Formula, Case, Theory, Remark, ¹⁷O C_Q [MHz]
low-density amorphous InGaZnO4 (5.53 g/cm³), "O atom (bonded to 2 In and 1 Ga; 3.74 Å from the defect) at an O vacancy holding one H (charge +1; as H on metal; the missing O was bonded to 2 In and 1 Ga; nearest metals Ga at 2.0 Å, In at 2.1 Å, In at 2.7 Å, Ga at 3.0 Å and Zn at 3.3 Å)", LAK on r²SCAN geometries, such values missed their lab check; a learned potential made the glass, 3.60